Computed values

RuAl(110) on MgO(001) (rock salt structure) by r²SCAN+rVV10 (remark: this method failed a lab check: a work of adhesion's change between two substrates) => separation work 0.90 J/m^2, work of adhesion (capped at twice the metal surface energy) 0.90 J/m^2, contact angle 132 deg
Pm$\bar{3}$m RbAu(110)/C2/m As$_{2}$Te$_{3}$(201) by r²SCAN+rVV10 with HSE06 band edges => valence-band offset (film minus the substrate) 0.53 eV, conduction-band offset (film minus the substrate) 0.04 eV